| Compound | Space group | System | Method | Remark | Result |
|---|---|---|---|---|---|
| Li2BiAsF12 | P-1 | +0.5% uniaxial strain along [001] | HSE06@PBE | - | computed E$_g$ (direct) 4.911 eV |
| BiTeI (bismuth tellurium iodide) | - | sheet, biaxial in-plane strain ε = +2% | r²SCAN | doubtful | ionisation energy 6.33 eV |